DFT results

Q: What does DFT-PBEsol give for NiPtB₂ (nickel platinum boride) (#119) (under 4.5 GPa pressure) (remark: without LO-TO splitting)?
A: The highest zone-center phonon is 987 cm-1.

Task: estimate the DFT-r2SCAN result for Sr2PbO4-type SnCd₂O₄ ([001]–[010] shear strain: +2.4%) (remark: without LO-TO splitting).
Answer: highest zone-center phonon 612 cm-1

Q: What does DFT-PBEsol give for Ge3C (R-3m) (+0.8% biaxial strain in the (0001) plane) (remark: without LO-TO splitting)?
A: The highest zone-center phonon is 632 cm-1.

Q: What does DFT-PBEsol give for MgNi₃S₄ (magnesium nickel sulfide) (#215) ([001]–[110] shear strain: +1.5%) (remark: without LO-TO splitting)?
A: The highest zone-center phonon is 461 cm-1.